formula & symmetry & system & functional & remark & result \\
\hline
HfSiO$_4$ & I4$_1$/amd & Si-on-Hf antisite paired with a F-on-O substitution, defect charge of +1 & DFT (r2SCAN) & such values missed their lab check, which had only other elements & initial-state shift in Hf 4f core-electron binding energy (ΔCEBE) from its perfect-crystal value, for a single atom 2.9 Å from the defect center 0.64 eV \\
HfZrO4 & Pc & La on Hf's site next to a vacancy of O, polar orthorhombic phase, Hf and Zr in alternate (001) planes, charge -1, on the O site with 2 Hf at 2.04 to 2.13 Å and 1 Zr at 2.17 Å & DFT (r2SCAN) & such values missed their lab check, which had only other elements; the frozen core may make Hf's shifts 10 to 20% too large & initial-state shift in Hf 4f core-electron binding energy (ΔCEBE) from its perfect-crystal value, for a single atom 2.8 Å from the defect center -0.34 eV \\
m-HfO$_2$ & - & Li interstitial paired with a Ba-on-Hf substitution, defect charge of -1 & DFT (r2SCAN) & such values missed their lab check, which had only other elements & initial-state shift in Hf 4f core-electron binding energy (ΔCEBE) from its perfect-crystal value, for a single atom 2.6 Å from the defect center -0.40 eV; initial-state shift in Hf 4f core-electron binding energy (ΔCEBE) from its perfect-crystal value, for a single atom 2.8 Å from the defect center -0.19 eV; initial-state shift in Hf 4f core-electron binding energy (ΔCEBE) from its perfect-crystal value, for a single atom 4.5 Å from the defect center -0.15 eV \\